First-principles data

[r2SCAN] Ba2OsBiO6 (R-3), -0.75% uniaxial strain along [1-100] (remark: not the ground state): maximum local spin moment = 1.629 Bohr magnetons
[r2SCAN] TiIrNiGe (I-4m2) (remark: without LO-TO splitting): maximum zone-center phonon frequency (no LO-TO splitting) = 285 cm^-1
[r2SCAN] cubic Al1 F6 La1 (Fm-3m) (remark: doubtful): hole effective mass (harmonic mean over directions) = 5.808 m_0
[PBEsol] orthorhombic B2 N1 P1 (Pmc21) (remark: without LO-TO splitting): maximum zone-center phonon frequency (no LO-TO splitting) = 958 cm^-1
[MACE-MPA-0+D3(BJ) (machine-learned potential)] trigonal Cd1 Cl6 Ir1 Rb1 (P312): single-crystal elastic constant C44 = 8.00 GPa, ν_H = 0.303, polycrystalline longitudinal elastic wave velocity v_l = 2.627 km/s, polycrystalline transverse sound velocity = 1.396 km/s, Debye temperature derived from elastic moduli = 150.2 K
[PBEsol] trigonal S1 Sc2 (P-3m1), +3.6% uniaxial strain along [1-100]: softest optical mode frequency at q = 0 (negative if unstable) = 178.1 cm^-1
[TASK] CsRbZnTe (F-43m): average electron effective mass = 0.44 m_0
[PBEsol] cubic Co1 Ru1 Ta6 (Pm-3) (remark: without LO-TO splitting): maximum zone-center phonon frequency (no LO-TO splitting) = 274 cm^-1
[HSE06] TiMo2Ir (F-43m): computed band-gap energy = 0.00 eV
[SCAN+rVV10] Na2ZnSiS2Se2 (Fmm2), +1.2% biaxial strain in the (010) plane: cell volume per atom = 24.1 Å^3/atom
[PET-MAD-S 1.6 (machine-learned potential)] monoclinic Al3 P4 Zn5 (Cm) (remark: doubtful: it relaxed to a cell whose proportions differ from the given one's by over 8%): polycrystalline transverse sound velocity = 2.317 km/s, Debye temperature derived from elastic moduli = 304.8 K
[N12] rock-salt CaO (Fm-3m), -0.8% biaxial strain in the (111) plane: ΔE vs. the undeformed cell = 1.643 meV/atom, mean biaxial stress (tension positive) = -2.046 GPa
[PBEsol] AgPdCuSn (I-4m2): E_form = -0.18 eV atom⁻¹
[PET-MAD-S 1.6 (machine-learned potential)] rhombohedral As2 Ga1 Sb1 (R-3m): modulus of rigidity (Hill average) = 39.75 GPa, Young's modulus E in the Hill approximation = 99.84 GPa, single-crystal elastic constant C11 = 119.1 GPa, single-crystal elastic constant C12 = 39.19 GPa, single-crystal elastic constant C13 = 45.21 GPa, single-crystal elastic constant C33 = 115.5 GPa
[LAK] trigonal Al2 Fe3 Mo1 (P3m1): N(E) within ~0.4 eV of E_F = 0.554 states/eV per atom, spin polarization ratio near the Fermi energy = 17.93 %, maximum local spin moment = 2.762 Bohr magnetons
[LDA (VWN)] cubic Al1 Mn2 Mo1 (Fm-3m), -4.5% biaxial strain in the (001) plane, other dimensions held: magnetic moment = 0.24 μB/atom
[HSE06] trigonal Mn2 O1 Se1 (P3m1), at 1 GPa: magnetic moment = 2.50 μB/atom
[r2SCAN] SnS2 (Fd-3m): cell volume per atom = 23.7 Å^3/atom
[HLE17] monoclinic Bi1 Sb1 Se1 Te2 (C2/m): computed band-gap energy = 0.60 eV
[LDA] Mg2HgZn5Se8 (P3m1): computed band-gap energy = 0.34 eV
[PET-MAD-S 1.6 (machine-learned potential)] orthorhombic C2 La5 Si1 Sn1 Y1 (Immm): bulk modulus = 70 GPa
[r2SCAN] α-AgGaO2 (R-3m), +1% uniaxial strain along [11-20]: softest optical mode frequency at q = 0 (negative if unstable) = 80.91 cm^-1
[r2SCAN] trigonal Mg2 P2 Sr1 (P-3m1), +2.4% uniaxial strain along [0001], other dimensions held: ΔE vs. the undeformed cell = 4.344 meV/atom, uniaxial tensile stress (negative in compression) = 2.526 GPa
[r2SCAN+rVV10] orthorhombic manganese metagermanate (MnGeO3) (Pmma) (remark: not the ground state): magnetic moment = 0.99 μB/atom
[HSEsol] W2Mo2GeSi7 (P4mm): computed band-gap energy = 0.00 eV
[PET-MAD-S 1.6+D3(BJ) (machine-learned potential)] RbAgCdTe2 (I-4m2): E_form = -0.70 eV atom⁻¹
[r2SCAN] Cu3Au-type PtCu3: cell volume per atom = 12.5 Å^3/atom
[PET-MAD-S 1.6 (machine-learned potential)] trigonal N2 Nb1 V1 (P3m1): cell volume per atom = 11.8 Å^3/atom
[rVV10] orthorhombic Br1 C1 N1 (Pmmn), at 8 GPa: computed E_g (direct) = 4.230 eV
[rSCAN] Mn2Hg2SeTe3 (P3m1) (remark: not the ground state): N(E) within ~0.2 eV of E_F = 0.040 states/eV per atom, spin polarization ratio near the Fermi energy = 59.50 %, maximum local spin moment = 4.441 Bohr magnetons
[PET-MAD-S 1.6 (machine-learned potential)] rhombohedral Ga4 Hg1 P4 Se1 (R3m): E_form = -0.45 eV atom⁻¹
[SevenNet-l3i5 (machine-learned potential)] cubic Au1 Ga1 Mg1 (F-43m): softest optical mode frequency at q = 0 (negative if unstable) = 114.8 cm^-1